DFT results

bare tetragonal SrTiO3(001), SrO-ended, etch step SF4(g) → F (on 2 Sr) + F (on 3 Sr and 1 Ti) + SF2 (on 2 O and 2 Sr), with the surface's Ti-O, Sr-O and Sr-O parted (SF4 breaking its S-F bond), 1.21 nm² cell | HSE06-D3(BJ)//r2SCAN+rVV10 (remark: not checked against measurements; the path starts from an adduct; the saddle covers only a later part of the step) | activation energy referenced to the starting configuration of the path 0.05 eV | energy of the TS referenced to the separated reactants -2.66 eV
pristine (-111) facet of monoclinic-phase ZrO2, ordered monolayer of the phosphonic acid C6H6F9O3P (R-PO(OH)2 → RPO3H* + H*, R = 1H,1H,2H,2H-perfluorohexyl, H* on a surface anion), packing density 2.25 molecules/nm², 1 per supercell | optB88-vdW on rev-vdW-DF2 geometries (remark: this kind of calculation missed its lab check; such changes were mostly too negative; protons moved, so the layer isn't quite the equation's product) | surface-dipole contribution to the work function change on coating (vacuum-level step, no band bending) 0.19 eV
tetragonal ZrSiO4 [I4_1/amd, #141], Mo interstitial, each chemical potential set to the energy per atom of the pure element | rev-vdW-DF2 with HSE06 band edges (remark: a lower state may be missing; not checked against measurements) | formation energy for E_F in the middle of the band gap 5.01 eV | q minimizing the formation energy E_f(q) at E_F = E_g/2 above the VBM 2 e
MoP [P-6m2], Au migration by the vacancy mechanism, on Mo's site, paired with a vacancy of Mo | optB86b-vdW on r2SCAN geometries (remark: the same calculation in r2SCAN missed its lab check; a structure wasn't relaxed in its final electronic state; a saddle isn't fully relaxed) | extrinsic diffusion activation energy (fixed vacancy concentration) 3.59 eV
hydroxylated monoclinic HfO2(-111), with 2.3 terminal OH, 2.3 bridging OH and 2.3 H2O per nm², O atom (bonded to Ru; one of 2 alike) of intact adsorbed RuO4, coverage 0.76 per nm² | r2SCAN ΔSCF on r2SCAN+rVV10 geometries (remark: its lab check passed, but had no case like this; a bond of the surface opens; less sure, as electrons probably drifted into a level that the hole pulls down) | O 1s binding energy (referenced to the vacuum level of the adsorbate-free surface, calibrated to one measured line) 536.00 eV | O 1s chemical shift referenced to the substrate's own O 1s line 1.27 eV | O 1s core-level shift from the substrate line (final-state part only) -1.28 eV
otherwise clean InN(10-10) surface, reaction SiH3* → SiH2* + H* (decomposition of an adsorbed fragment; the group's H moves to a surface N atom that is two bonds from its site, and its Si atom bonds to a surface In atom that is three or more bonds from its site) at two bonded surface atoms (In-H and N-SiH3), 1.61 nm² simulation cell | rev-vdW-DF2//r2SCAN+rVV10 (remark: not checked against measurements) | reaction energy to the product, at the best site found -1.06 eV
amorphous InGaZnO_x (In/Ga/Zn molar ratio 1/3/6), O atom (bonded to 1 In and 3 Zn; 3.55 Å from the defect) at interstitial H (charge -1; as H on metal; nearest metals Zn at 1.7 Å, Zn at 1.9 Å, Zn at 2.0 Å, Zn at 3.1 Å and Zn at 3.4 Å) | DFT-r2SCAN (remark: not checked against measurements; a learned potential made the glass; usually not the lowest form at this charge; includes a lasting rearrangement of the glass; without the cell's charged background, about 0.2 eV higher per unit of positive charge; with the core hole its sign may differ) | O 1s binding energy shift in the initial-state approximation, relative to the O mean in the pristine film -0.01 eV | initial-state chemical shift of the O 1s XPS binding energy from the same atom's defect-free value 0.00 eV
hexagonal TaN [P-62m, #189], B interstitial, another low-energy site, B kicks out an N and takes its site, B next to 1 N, host N displaced off lattice sites, 0.29 Å from the nearest ideal N site | DFT-r2SCAN | Bader charge on B -0.61 e | volume of the B atom's Bader basin 9.0 Å³
wurtzite GaN [P6_3mc, #186], Ga-site Be neighboring N-site F, charge -1, atom: N with 1 Be at 1.75 Å and 3 Ga at 1.91 to 1.95 Å, 1.8 Å from the defect | DFT-r2SCAN | net Bader charge on N in the ground state -1.74 e | shift in the QTAIM atomic charge of N from its value in the defect-free crystal -0.13 e
interstitial O near the interface of amorphous Al2O3 on amorphous In3GaZn2O8, 0.3 Å into the amorphous Al2O3 from interface 1, bonded to 3 Al at charge 0, bonded to 3 Al + 1 In at charge -2, Fermi level at the VBM of amorphous In3GaZn2O8, against O2 molecules | DFT-r2SCAN (remark: one site in one model; the defect moves or rebonds away from this site; its depth differs with its charge; not checked against measurements) | ΔE_f, charge state -1 2.13 eV
hexagonal Co [P6_3/mmc, #194], decohesion at a (0001) layer of interstitial fluorine atoms, F areal density 4.78 nm⁻², i.e. 1 per 4 in-plane primitive cells, uncharged cell, interlayer spacing 1.98 Å at the cut | r2SCAN+rVV10 on rescaled PBEsol geometries (remark: not checked against measurements) | change in relaxed work of separation per F atom (bulk-to-surface segregation energy, negative if embrittling) -4.83 eV | relative change in relaxed work of separation with respect to the pure crystal -72.2 % | relaxed cleavage energy (sum over both faces) 1.412 J/m2
bare amorphous Al2O3 substrate, C atom (bonded to H, N and C; one of 2 alike) of intact adsorbed pyridine, surface concentration Γ = 0.90 nm⁻² | r2SCAN ΔSCF on r2SCAN+rVV10 geometries (remark: not checked against measurements; one small patch, and a learned potential made the glass; a bond of the surface opens) | CLS of C 1s relative to C bonded to H, N and C in gaseous pyridine (C5H5N) 1.39 eV | initial-state part of the C 1s shift (relative to C bonded to H, N and C in gaseous pyridine) 2.41 eV | final-state (screening) part of the C 1s shift (relative to C bonded to H, N and C in gaseous pyridine) -1.02 eV
initially bare rutile GeO2(110) surface at HF coverage of 0.9 nm⁻², in-plane supercell area: 1.07 nm2 | r2SCAN+rVV10 (remark: from a provisional projection; sensitive to the slab's thickness) | mean ICOHP per H–O bond, added H with 1 O neighbours -9.12 eV | mean ICOBI per H–O bond, added H with 1 O neighbors 0.75
rocksalt (RS) Al0.75Sc0.25N supercell with substitutional doping of 8.33 Si per 100 cations and 8.33 C per 100 anions, fully relaxed Al32Sc12Si4C4N44 supercell, one special quasi-random structure | HSE06 on r2SCAN+rVV10 geometries (remark: this method missed its lab check) | calculated band gap E_g (counting any defect levels) 2.70 eV
SiF2CH3* dissociation to SiFCH3* and F* on NiSi(010) with mixed Ni/Si termination (indexed with b < a < c) | harmonic transition-state theory on r2SCAN+rVV10//rev-vdW-DF2 (remark: the same calculation in rev-vdW-DF2 missed its lab check on barriers) | log10 of the forward rate constant in s⁻¹ at 200 °C 8.0 | log10 of the forward rate constant in s⁻¹ at 300 °C 8.8 | log10 of the forward rate constant in s⁻¹ at 400 °C 9.4 | 300 °C reverse rate constant per site at unit coverages, log10(k/s⁻¹) 4.4
bare (0001) β-Si3N4, C atom (bonded to 2 H, N and C; C-N 1.49 Å, C-C 1.52 Å) of intact adsorbed SiH2(NEt2)2, surface concentration Γ = 0.67 nm⁻² | PBEsol ΔSCF on r2SCAN+rVV10 geometries (remark: its lab check passed, but had no case like this; the surface is metastable, as it has a lower form; partly dissociated, with a bond stretched by over 18%; at best metastable, as a reacted form is lower) | C 1s binding energy (referenced to the vacuum level of the adsorbate-free surface, calibrated to one measured line) 290.80 eV